Computed values

Task: estimate the DFT (r2SCAN) result for La3Zn3SbSi2O14 [P321].
Answer: elastic constant C11 159 GPa, elastic constant C12 88.1 GPa, elastic constant C13 94.3 GPa, elastic constant C33 229 GPa, elastic constant C44 42.4 GPa and elastic constant C14 3.6 GPa

Q: What does DFT (r2SCAN) give for LaFeNi [#74]?
A: The average QTAIM atomic volume of La is 20.4 Å3, the average QTAIM atomic volume of Ni is 16.4 Å3 and the average QTAIM atomic volume of Fe is 15.5 Å3.

Task: estimate the DFT (r2SCAN) result for LaAg2Al2 [#129].
Answer: R(450 nm) 55 %, R(550 nm) 54 %, R(633 nm) 52 % and R(650 nm) 52 %

Task: estimate the DFT (r2SCAN) result for fergusonite erbium niobate.
Answer: average volume per atom 12.0 Å3/atom